Simulation summary

Mg1 S3 Te3 Zn5 in #156, neutral zinc monovacancy (V_Zn) (site 2 of 5), 36-atom supercell
functional: r2SCAN
calculated gap between filled and empty levels: 0.000 eV